amorphous HfO2 between TaN(001) electrodes, Ta atom (bonded to 6 N at 2.15 to 2.27 Å and 1 Ta at 2.85 Å; 4.3 Å into the electrode from the electrode's outer plane) in a stack by LAK ΔSCF on r2SCAN geometries (remark: atoms' shifts narrowly missed their lab check; one small model of the interface) => Fermi-referenced Ta 4f binding energy of the solid minus the vacuum-referenced value for TaF5 gas -11.73 eV, Ta 4f core-level shift (CLS) with respect to the mean line inside the electrode -0.08 eV